Computed values

BaS₃ (100) [P-42₁m] covered by Ag (100) [Fm-3m] by r²SCAN+rVV10 (remark: this method failed a lab check: work of separation) => work of separation 1.22 J/m²
Y0.5Bi0.5ScO3/Ba0.5Sr0.5TiO3 on K0.5Ag0.5NbO3(001) by a dielectric-dependent hybrid+SOC (remark: this method failed a lab check: barrier for electrons) => electron barrier from the first layer into the second -1.55 eV
ZnSc2O4 [Pnma] by DFT (r2SCAN) => volume 12 Å³/atom
TaN (100) [Fm-3m] covered by CuAu₃ (100) [Pm-3m] by r²SCAN+rVV10 => work of separation 2.25 J/m², shortest distance across 2.40 Å, contact potential 1.88 eV